Calculated properties

ordered WS1.5Te0.5 in Cm, freestanding sheet, 3 monolayers | rVV10 (remark: doubtful) | workfunction: 5.80 eV
Hf5In2Nb in I4/mmm, (100) surface plane, 4.3 Å thick film | r2SCAN meta-GGA | mean nearest-neighbour (NN) spacing: 2.937 Å | distance between the top and bottom atomic planes of the slab: 2.827 Å | minimum nearest-neighbour distance: 2.835 Å
FrAg2CuSe2 in C2/m | HSE06 hybrid DFT | calculated maximum gap around the Fermi energy: 2.700 eV | calculated energy of the lowest unoccupied state relative to the highest occupied state: 2.700 eV
O2ScY in R-3m, neutral vacancy on the Sc sublattice, simulation box of 28 atoms | HSE06 hybrid DFT (remark: doubtful) | total magnetic moment per cell: 0.000 μB | largest local spin magnetic moment μ_spin: 0.010 μB
Nb2Ta2Ti in C2/m, (100) surface plane, 6.7 Å thick film | GGA-PBEsol | mean density of states in a window of roughly ±0.2 eV centred on EF: 1.333 states/eV per atom
Cd5Zn3Se2Te6 in R3m | r²SCAN+D4 | calculated maximum gap around the Fermi energy: 0.605 eV | calculated energy of the lowest unoccupied state relative to the highest occupied state: 0.605 eV
BIr6Ta2 in Fm-3m | r2SCAN meta-GGA | a: 7.995 Å
CuMoRh2 in I4/mmm, neutral vacancy on the Mo sublattice, 32-atom supercell, referenced to the pure elements | GGA-PBEsol | defect formation enthalpy ΔHf: 3.11 eV
CuZn8 in I4/mmm, In replacing Zn (next to 2 Cu and 10 Zn), 1 of 24 replaced | SevenNet-l3i5 (machine-learned potential) | ΔE_sub: 0.57 eV
AlCoHfIr in F-43m, neutral Co antisite on the Hf site, simulation box of 32 atoms | GGA-PBEsol | mean density of states in a window of roughly ±0.4 eV centred on EF: 0.512 states/eV per atom | spin polarization around the Fermi energy: 8.52 % | total magnetic moment per cell: 9.219 μB | largest local spin magnetic moment μ_spin: 1.244 μB
LaPd2Ga in P63/mmc, (10-10) surface, 3.8 Å film | vdW-DF3-opt1 (remark: doubtful: it includes the strain energy of another functional's geometry) | surface energy σ: 1.57 J/m2
Al5As3Se3 in Pm, neutral vacancy on the Se sublattice (2-fold site), 33-atom supercell, referenced to the pure elements | rMS-RPBEl (remark: doubtful: it includes the strain energy of another functional's geometry) | defect formation enthalpy ΔHf: 2.13 eV
C3HfNbTa in P4mm | MS-PBEl | mean density of states in a window of roughly ±0.4 eV centred on EF: 0.293 states/eV per atom
AgCeGe in P6_3mc, (11-20) surface plane, 6.7 Å thick film | PBEsol+SOC | surface energy σ: 1.28 J/m2
Ag2Br4Pb in C2/m, (010) surface plane, 11.2 Å thick film | GGA-PBEsol | calculated electronic band gap: 1.97 eV
I4PbTl2 in C2/m | SCAN+rVV10 (remark: doubtful: it includes the strain energy of another functional's geometry) | formation energy per atom: -0.83 eV per atom
IrRhSnZn in F-43m, (110) surface plane, 11.0 Å thick film | HSEsol | calculated electronic band gap: 0.00 eV
BrCs2HfI5 in I4mm, neutral interstitial H, 36-atom supercell, referenced to the pure elements | AM05 (remark: doubtful: it includes the strain energy of another functional's geometry) | defect formation enthalpy ΔHf: 1.96 eV
PdRuSc2 in P4/mmm | GGA-PBEsol (remark: without LO-TO splitting) | ω_max(Γ): 325 1/cm
CGaTi2 MAX phase, (11-20) surface plane, 6.1 Å thick film | PET-MAD-S 1.6 (machine-learned potential) | surface energy σ: 2.48 J/m2
Ge3Mn2PdSc3 in Amm2, (010) surface plane, 5.6 Å thick film | GGA-PBEsol (remark: not the ground state) | mean nearest-neighbour (NN) spacing: 2.573 Å | distance between the top and bottom atomic planes of the slab: 4.535 Å | minimum nearest-neighbour distance: 2.475 Å
Hf4CuZn3 in P4/mmm, (110) surface, 6.8 Å film | BEEF-vdW (remark: doubtful) | mean density of states in a window of roughly ±0.2 eV centred on EF: 1.058 states/eV per atom
GaIr4TiZn2 in P4/mmm, Mg replacing Ti, 1 of 4 replaced | r2SCAN meta-GGA | ΔE_sub: 2.00 eV
NaLiNb2Se4 in P-3m1, (10-10) surface, 9.1 Å film | HSE06 hybrid DFT | calculated electronic band gap: 0.00 eV
AlSr in P6_3/mmc, (10-10) surface plane, 7.7 Å thick film | HSE06 hybrid DFT | mean density of states in a window of roughly ±0.2 eV centred on EF: 0.964 states/eV per atom
MnHgTe2 in R-3m, (11-20) surface, 3.8 Å film | GGA-PBEsol | largest local spin magnetic moment μ_spin: 4.339 μB
BaGeNi2 in R-3m, Fe replacing Ni, 1 of 16 replaced | r2SCAN meta-GGA | a: 4.141 Å | unit-cell edge length c: 16.68 Å | doped-site bond distance d_avg, averaged over the 6 nearest neighbours: 2.446 Å | volume change per atom: 0.879 %
Al5Ni3Ru2 in Cmmm | PET-OMat-S (machine-learned potential) (remark: without LO-TO splitting) | ω_max(Γ): 385 1/cm
Rh2ScSi2 in I4/mmm, (100) surface plane, 5.9 Å thick film | DFT-LDA | workfunction: 4.45 eV
Al4As7Ga3 in Imm2, Sn replacing As (site 2 of 4), 1 of 14 replaced | DFT-LDA | calculated maximum gap around the Fermi energy: 0.336 eV | calculated energy of the lowest unoccupied state relative to the highest occupied state: 0.000 eV
NbSe2 in P-6m2, Sn replacing Se (site 4 of 4), 1 of 24 replaced | DFT-LDA | mean density of states in a window of roughly ±0.4 eV centred on EF: 0.726 states/eV per atom
CrMoPt14 in P4/mmm, neutral vacancy on the Pt sublattice (site 2 of 5), simulation box of 32 atoms | r2SCAN meta-GGA | mean density of states in a window of roughly ±0.4 eV centred on EF: 1.064 states/eV per atom | spin polarization around the Fermi energy: 14.54 % | total magnetic moment per cell: 5.459 μB | largest local spin magnetic moment μ_spin: 3.128 μB